DFT results

formula	space group	method	remark	electronic thermal conductivity from the Wiedemann–Franz law at 300 K [W m-1 K-1]	B/G ratio	longitudinal sound velocity [km/s]	sound velocity v$_{T}$ (shear mode) [km/s]	average sound speed v$_{avg}$ [km/s]	Debye characteristic temperature [K]	amorphous limit of the lattice thermal conductivity [W m-1 K-1]
GaRh$_{3}$	I4/mmm	r2SCAN meta-GGA	metallic, and in good metals electrons carry most of the heat	25	2.45	5.71	2.93	3.28	408	1.1